| crystal | system | functional | remark | retained spectral weight (unfolded band, Fermi surface) [%] | Sn character of the band at the Fermi surface [%] | Fermi-surface band character from the original atom on the dopant site, before substitution [%] |
|---|---|---|---|---|---|---|
| InAs (F-43m) with Sn on 6.25% of the In sites (1.1×10²¹ cm⁻³) | periodic array of neutral dopants, at the undoped r2SCAN+rVV10 lattice, no spin-orbit coupling | LAK on r²SCAN geometries | not checked against measurements | 67 | 14 | 3.3 |